At the r2SCAN+rVV10 level, HBr/Ni(111), clean surface (not dissociated, surface concentration 1.20E14 cm-2) (remark: at best metastable, as a reacted form is lower in r2SCAN+rVV10) shows a shortest interfacial Br-Ni bond, adsorbate Br to substrate Ni of 2.58 angstrom and a largest change in bromine-hydrogen bond length on adsorption of 0.016 angstrom.
At the transition-state theory on r2SCAN+rVV10 level, the reaction SnCl4 → SnCl3* + Cl* on bare Si(100) in the p(2×2) buckled-dimer reconstruction (10 Pa gas pressure, 1.18 nm² cell) (remark: this method missed its lab check on sticking probabilities; a lower, reacted state exists; an upper limit; no saddle was found) shows a log10 of the reactive sticking coefficient at 250 °C of 0.0.
At the r2SCAN level, an O atom (bonded to 1 In and 2 Ga at 1.83 to 2.21 Å) in amorphous InGaZnO4 (cooled at 3 K/ps) (defect-free, quenched sample 7) (remark: such values missed their lab check; a learned potential made the glass) shows a C_Q (e²qQ/h) of ¹⁷O of 5.29 MHz and an electric-field-gradient (EFG) asymmetry η of 0.77.
At the ωB97M-V//ωB97X-D3(BJ) level, the gas-phase dissociative electron attachment e⁻ + InMe3(OMe2) → InMe2(OMe2) + CH3⁻ (remark: not checked against measurements) shows a thermochemical threshold at 0 K of 2.80 eV.
At the B3LYP-D4/C-PCM level, Si nitride Si-N bond cleavage by HF2⁻ (SiF3-N(SiH3)2 cluster, aqueous phase) (3 additional explicit H₂O, etchant at 1 mol L⁻¹, associative reaction path) (remark: this method missed its lab check; ωB97M-V's Si-N barriers are far below those from measured etch rates) shows a G(top) − G(bottom) at 25 °C for the two points that set the ωB97M-V barrier of 28.9 kJ/mol.
According to HSE06, ferroelectric orthorhombic (Pca2_1) ZrO2 with 6.25% uncompensated oxygen vacancies (per O site) (0 GPa, relaxed Zr32O60 supercell, single domain, 1-axis on the long axis, 3-axis on the polarization vector as defined from cubic fluorite) (remark: not checked against measurements) has a piezoelectric stress constant e33 of -2.04 C/m2, a piezoelectric stress constant e31 of -1.57 C/m2, a piezoelectric stress constant e32 of -1.64 C/m2, a piezoelectric stress constant e15 of -0.24 C/m2 and a piezoelectric stress constant e24 of 0.62 C/m2.
According to r2SCAN+rVV10, 4-atom Ni cluster on the Co(0001) surface (lowest-energy structure found, unreacted with the surface) (remark: this method missed its lab check) has an island binding energy per atom with respect to well-separated adatoms (> 0 if bound) of 0.45 eV, an E_detach (one atom to an isolated adatom) of 0.56 eV, an excess energy per atom relative to the bulk metal of 0.61 eV, a cluster binding energy per atom with respect to atoms in vacuum (> 0 if bound) of 4.24 eV and an energy to split into supported clusters of 2 and 2 atoms of 1.07 eV.
At the scalar-relativistic PBE0 level, an isolated neutral H–Cr atom pair (lowest electronic state found, head-on collision, vs. center-of-mass energy) (remark: not checked against measurements) shows an apsis of the collision at 1000 eV of 0.1474 angstrom and an apsis of the collision at 3000 eV of 0.0715 angstrom.
According to r2SCAN+rVV10, the etch step HBr(g) → Br (on 1 Ti) + H (on 1 O) (HBr splitting its H-Br bond, starting over Ti and O) on fluorinated anatase TiO2(001), with 4.7 terminal F per nm² (1.28 nm² surface cell) has a ZPE correction to the adsorption energy before reaction of 0.03 eV and a zero-point correction to ΔEr, infinitely separated reactants to product of 0.12 eV.
According to r2SCAN-D4//ωB97X-D3(BJ), gaseous IrF2⁺ (quintet, cation of: iridium difluoride) (remark: the singlet is spin-contaminated, so the true gap may differ much) has a singlet energy relative to the quintet (without ZPE) of 0.66 eV.
At the transition-state theory on ωB97M-V//r2SCAN+rVV10 level, the reaction O-H* + AlMe2(OiPr) → O-AlMe2* + iPrOH (AlMe2(OiPr) = isopropoxodimethylaluminium) on a-HfO2 (6.7 OH/nm²) (10 Pa gas pressure, 1.19 nm² cell) (remark: r2SCAN+rVV10 missed its lab check on sticking probabilities; one patch of a glass that a learned potential made) shows a log10 of the reactive sticking coefficient at 250 °C of 0.0.
According to r2SCAN+rVV10, wurtzite Al0.67Sc0.33N with 4.17% of the anions replaced by P (fully relaxed, single Al32Sc16P2N46 SQS, single domain) (remark: not checked against measurements) has an elastic stiffness constant C11 of 301 GPa, an elastic stiffness constant C12 of 148 GPa, an elastic stiffness constant C13 of 121 GPa, an elastic stiffness constant C33 of 232 GPa and an elastic stiffness constant C44 of 95 GPa.